{"formula": "trigonal Pt₈Ag", "sg": "P-31m", "xc": "SevenNet-l3i5 (machine-learned potential)", "bulk modulus [GPa]": 212}
{"formula": "monoclinic ScAl₄N₅", "sg": "Cm", "case": "Si_N (site 4 of 5), on 1 of 15 sublattice sites", "xc": "PBEsol", "net spin moment of the cell [μB]": 1, "largest spin moment on one atom [μB]": 0.263}
{"formula": "hexagonal Mn₆Ge₂P", "sg": "P-62m", "case": "Mn_Ge⁰, supercell of 27 atoms", "xc": "r2SCAN", "mean outward shift of the defect site's first shell of neighbours [Å]": 0.057, "largest shift of a host atom [Å]": 0.172}
{"formula": "ZrTa3Nb4", "sg": "P4/mmm", "case": "Na substituting for Zr, 1 in 4", "xc": "HSE06", "density of states within about 0.4 eV of the Fermi level [states/eV per atom]": 1.122}
{"formula": "tetragonal MgZr₂Au₃", "sg": "P4/mmm", "case": "(110) surface plane, 8.7 Å slab", "xc": "PBEsol", "density of states within about 0.2 eV of the Fermi level [states/eV per atom]": 0.935}
{"formula": "monoclinic PbBiO₂F", "sg": "P2₁/m", "xc": "SevenNet-l3i5 (machine-learned potential)", "volume [Å³/atom]": 19.0}
{"formula": "triclinic Cs₄In₂S₅", "sg": "P-1", "xc": "PBEsol", "computed widest gap near the Fermi level [eV]": 2.208, "computed gap between filled and empty levels [eV]": 2.208}
{"formula": "Rb4Hg2O", "sg": "C2/m", "case": "(010) surface, 6.3 Å film", "xc": "r2SCAN", "mean distance to the nearest neighbour [Å]": 2.717, "distance between the film's outermost nuclei [Å]": 5.775, "shortest distance between two atoms [Å]": 2.478}
{"formula": "monoclinic In₂GaTeSe₂", "sg": "Cm", "xc": "HSE06+D3", "volume [Å³/atom]": 31.1}
{"formula": "orthorhombic Co₂NiCuAl₄", "sg": "Amm2", "case": "Nᵢ⁰, 32-atom cell, chemical potentials of the pure elements", "xc": "r2SCAN+rVV10", "remark": "doubtful: it includes the strain energy of another functional's geometry", "defect formation energy [eV]": 1.39}
{"formula": "CaH2PbO2Br2", "sg": "Cm", "case": "(010) surface, 5.8 Å film", "xc": "HSE06", "electron affinity [eV]": 2.97}
{"formula": "hexagonal ScAgGa", "sg": "P-6m2", "xc": "HSE06", "bulk modulus [GPa]": 90}
{"formula": "monoclinic MnBeTe₂", "sg": "Cm", "xc": "HSE06", "remark": "not the ground state", "volume [Å³/atom]": 27.1}
{"formula": "BaAgVTe3", "sg": "P21/m", "case": "(100) surface, 7.8 Å film", "xc": "MS1", "largest spin moment on one atom [μB]": 2.083}
{"formula": "B2 FeSi", "case": "Ag_Fe, 6.25% Ag-doped", "xc": "PBEsol", "remark": "doubtful", "density of states within about 0.4 eV of the Fermi level [states/eV per atom]": 0.514}
{"formula": "hexagonal WMo₂Se₂Te₄", "sg": "P-6m2", "case": "Sb_W, on 1 of 4 sublattice sites", "xc": "HSE06", "remark": "doubtful: it includes the strain energy of another functional's geometry", "substitution energy [eV]": 3.42}
{"formula": "IrCu", "sg": "P4/nmm", "case": "(001) surface, 14.0 Å film", "xc": "PBEsol", "surface energy [J/m2]": 3.79}
{"formula": "PtAg2Cu4", "sg": "R3m", "case": "(11-20) surface, 6.8 Å film", "xc": "r2SCAN", "surface energy [J/m2]": 1.46}
{"formula": "monoclinic Sr₅S₄Se", "sg": "C2/m", "xc": "PBEsol", "remark": "without LO-TO splitting", "top optical phonon [cm-1]": 238}
{"formula": "Sr2Ag2PBi", "sg": "P3m1", "case": "neutral Ag-on-Bi antisite, 24-atom cell", "xc": "r2SCAN+SOC", "density of states within about 0.4 eV of the Fermi level [states/eV per atom]": 0.245}
{"formula": "LaY2In9", "sg": "P4/mmm", "case": "Sn substituting for In (site 3 of 4), 1 in 18", "xc": "PBEsol", "density of states within about 0.4 eV of the Fermi level [states/eV per atom]": 0.447}
{"formula": "orthorhombic Cu₂Bi₂HfO₄SeS", "sg": "Cmcm", "xc": "r2SCAN", "volume [Å³/atom]": 14.9}
{"formula": "triclinic Na₃Cu₃P₂Se₄S₄", "sg": "P1", "xc": "PBEsol+D3", "remark": "doubtful: it includes the strain energy of another functional's geometry", "energy of mixing from Na3Cu3P2S8 and Na3Cu3P2Se8 in the P1 structure [meV/atom]": 0.930}
{"formula": "tetragonal TiRu₄Ge₃", "sg": "I4/mmm", "xc": "r2SCAN", "density of states within about 0.2 eV of the Fermi level [states/eV per atom]": 0.132}